DFT results

We ran r²SCAN on orthorhombic Ge2N2O [No. 44] and found that its max. longitudinal piezo coefficient e is 0.39 C/m², its largest longitudinal piezoelectric charge coefficient is 3.3 pC/N, its largest piezoelectric shear constant d is 7.6 pC/N, its hydrostatic piezoelectric strain coefficient (magnitude) is 0.1 pC/N, its max. longitudinal piezo voltage constant g is 53.3 mV m/N and its maximum thickness-mode electromechanical coupling coefficient k_t² is 1.5 %.

When positive charge carriers (holes) in tetragonal MgS4Zn3 [No. 121] is calculated with HSE06 + SOC, the Seebeck coefficient at 900 K and a carrier concentration of 1e+18 cm⁻³ is 758 μV K⁻¹, the Seebeck coefficient at 900 K and a carrier concentration of 1e+19 cm⁻³ is 560 μV K⁻¹, the Seebeck coefficient at 900 K and a carrier concentration of 1e+20 cm⁻³ is 363 μV K⁻¹ and the Seebeck coefficient at 900 K and a carrier concentration of 1e+21 cm⁻³ is 178 μV K⁻¹.

We ran HSE06 + SOC on holes in Na2SiO3 [Cmc21] and found that its (PF/τ)_max (300 K) is 21 ×10¹⁰ W/(m K² s), its (PF/τ)_max (600 K) is 27 ×10¹⁰ W/(m K² s) and its (PF/τ)_max (900 K) is 25 ×10¹⁰ W/(m K² s).

When triclinic O9P3Ru [No. 2] (temperature: 600 K) is calculated with r²SCAN, the cubic-to-harmonic force ratio in percent at classical thermal displacements is 19, the percent of heat-carrying phonon scattering due to four-phonon processes is 35 and the coherence contribution to lattice thermal conductivity in percent is 20.